With r2SCAN's harmonic phonons, and in part a learned potential's expansion of a structure that it relaxed and DFT didn't, we obtain for monoclinic SrAuO$_{2}$ in C2/m, no. 12 a shift of the gap at 300 K from the static crystal's, with r2SCAN's phonons of -391 meV, a zero-point shift of the gap, with r2SCAN's phonons of -275 meV and a signed slope of the gap against temperature near 300 K of -0.691 meV/K.